Crystal; System; Method; Remark; Result
isolated slab with 6 metal-atom layers built from bulk ferroelectric Pca21 Hf0.5Zr0.5O2 in the (101) orientation; spontaneous polarization along c, Hf/Zr/Hf/Zr plane sequence, 1 OH⁻/37 Å² added to the + face, 1 H⁺/37 Å² to the − face; LDA on r2SCAN+rVV10 geometries; "not checked against measurements; the bare film is only metastable"; H2O uptake energy of the bare film, normalised to the number of charge pairs placed on its faces (negative if favourable) -3.406 eV
unsupported 6-cation-layer HfO2 (010) slab cleaved from the antipolar Pbca phase; indices for (a, b, c) = (10.0, 5.2, 5.0) Å, substitutional NH on O sites, 2 per 50 Å² on each side; LDA on r2SCAN+rVV10 geometries; "not checked against measurements; the bare film is only metastable"; total-energy change per substitution of NH for O on the bare film, with uptake of NH3 and release of H2O (negative when energetically favoured) 0.727 eV
isolated slab with 6 metal-atom layers built from bulk ferroelectric Pca21 ZrO2 in the (001) orientation; polarization along c, 1 NH2⁻ adsorbed on the positive surface and 1 H⁺ on the negative surface per 27 Å² cell; r2SCAN on r2SCAN+rVV10 geometries; "not checked against measurements; rough, as the bare film leaves this phase"; NH3 uptake energy of the bare film, normalised to the number of charge pairs placed on its faces (negative if favourable) -0.066 eV